First-principles data

silver subfluoride (Ag2F) (space group P-3m1), neutral Ag interstitial, 27-atom cell | DFT (PBEsol) | max. displacement of host atoms 1.545 angstrom
β-Ge3N4 (space group P63/m), neutral F interstitial, 28-atom cell | DFT (PBEsol) | max. displacement of host atoms 0.348 angstrom
zinc-blende gallium(III) phosphide (space group F4̄3m), neutral interstitial Ga (Gaᵢ), cell size N_atoms = 32 | DFT (PBE) | max. displacement of host atoms 0.111 angstrom
MoVTe₄ (molybdenum vanadium telluride) (space group P6̄m2), neutral interstitial vanadium, cell size N_atoms = 24 | rev-vdW-DF2 | max. displacement of host atoms 0.326 angstrom
ZrTiN2 (space group P4/mmm), neutral O interstitial, 32-atom cell | DFT (PBE) | max. displacement of host atoms 0.551 angstrom
Mg₃ICl₅ (space group P31m), neutral Cu at an interstitial site (Cuᵢ), cell size N_atoms = 27 | r²SCAN+D3(BJ) | max. displacement of host atoms 0.422 angstrom
Pt-Fe compound Pt₃Fe (space group P4/mmm), neutral N at an interstitial site (Nᵢ), cell size N_atoms = 32 | DFT (PBE) | max. displacement of host atoms 0.128 angstrom
ordered Ge₀.₅Si₂.₅N₄ (space group Pm), neutral H at an interstitial site (Hᵢ), cell size N_atoms = 28 | DFT (PBEsol) | max. displacement of host atoms 0.467 angstrom
GaAl₂P₂As (space group P3m1), neutral Cu at an interstitial site (Cuᵢ), cell size N_atoms = 24 | DFT (PBEsol) | max. displacement of host atoms 0.061 angstrom
rutile iridium dioxide, neutral C at an interstitial site (Cᵢ), cell size N_atoms = 24 | DFT (PBE) | max. displacement of host atoms 1.185 angstrom
B20 iron monosilicide, neutral Li at an interstitial site (Liᵢ), cell size N_atoms = 32 | DFT (PBE) | max. displacement of host atoms 0.349 angstrom
Ta₂BP (space group R3̄m), neutral O at an interstitial site (Oᵢ), cell size N_atoms = 28 | r2SCAN meta-GGA | max. displacement of host atoms 0.185 angstrom
LaYO₃ (lanthanum yttriate) (space group P3m1), neutral interstitial O (Oᵢ), cell size N_atoms = 30 | DFT (PBEsol) | max. displacement of host atoms 0.707 angstrom
ZrSi2N4 (space group Pm), neutral Si interstitial, 28-atom cell | DFT (PBE) | max. displacement of host atoms 1.672 angstrom
M-type LuTaO4 (space group C2/c), neutral O vacancy (4-fold site), 24-atom cell | DFT (PBE) | max. displacement of host atoms 0.100 angstrom
HfGeSi₄N₈ (space group I4̄), neutral interstitial Ge (Geᵢ), cell size N_atoms = 28 | DFT (PBEsol) | max. displacement of host atoms 1.185 angstrom
stannite-type copper zinc tin selenide, neutral O at an interstitial site (Oᵢ), cell size N_atoms = 32 | DFT (PBE) | max. displacement of host atoms 0.471 angstrom
ZrO2 (space group Pca21), neutral O interstitial, 24-atom cell | r2SCAN meta-GGA | max. displacement of host atoms 0.635 angstrom
W₃VS₈ (tungsten vanadium sulfide) (space group Pmm2), neutral interstitial W (Wᵢ), cell size N_atoms = 24 | PBE+D3(BJ) (remark: doubtful: the cells may differ in a second way, such as a distortion that only some of them made, so their differences needn't come from the stated change) | max. displacement of host atoms 0.942 angstrom
SiC (carborundum) (space group R3m), neutral Li at an interstitial site (Liᵢ), 54-atom supercell at +2% (111) epitaxial strain | DFT (PBEsol) | max. displacement of host atoms 0.087 angstrom
Co (cobalt metal) (space group Fm3̄m), neutral N at an interstitial site (Nᵢ), cell size N_atoms = 27 | DFT (PBEsol) | max. displacement of host atoms 0.083 angstrom
hexagonal tungsten monocarbide (space group P6̄m2), neutral interstitial C (Cᵢ), 36-atom supercell at +0.5% (0001) epitaxial strain | DFT (PBE) | max. displacement of host atoms 0.665 angstrom
Mo2SSe3 (space group P3m1), neutral Li interstitial, 24-atom cell | PBE+D3(BJ) | max. displacement of host atoms 0.075 angstrom
CrMoCN (space group P6̄m2), neutral interstitial N (Nᵢ), cell size N_atoms = 32 | DFT (PBEsol) | max. displacement of host atoms 0.523 angstrom
B₂Al₃P₄As (space group R3m), neutral P monovacancy (V_P) (site 3 of 4), cell size N_atoms = 40 | r2SCAN meta-GGA | max. displacement of host atoms 0.291 angstrom
Y2Ni8GaAl (space group Cmmm), neutral C interstitial, 36-atom cell | DFT (PBEsol) | max. displacement of host atoms 0.490 angstrom
MgAgSb (magnesium silver antimonide) (space group I4̄m2), neutral H at an interstitial site (Hᵢ), 24-atom supercell at +1.2% (001) epitaxial strain | DFT (PBEsol) | max. displacement of host atoms 0.200 angstrom
Ti (titanium) (space group Fm3̄m), neutral H at an interstitial site (Hᵢ), cell size N_atoms = 36 | DFT (PBEsol) | max. displacement of host atoms 0.039 angstrom
Sn₆Ge₅Si (space group P1), neutral H at an interstitial site (Hᵢ), cell size N_atoms = 24 | r2SCAN meta-GGA | max. displacement of host atoms 0.562 angstrom
ZnSiN2 (space group P3m1), neutral Si vacancy, 36-atom cell | DFT (PBEsol) | max. displacement of host atoms 1.346 angstrom
Ti2C (space group Fd-3m), neutral Ti interstitial, 24-atom cell | DFT (PBE) | max. displacement of host atoms 1.553 angstrom
Mg3PdCu8 (space group P-4m2), neutral Cu vacancy (6-fold site), 24-atom cell | DFT (PBEsol) | max. displacement of host atoms 0.136 angstrom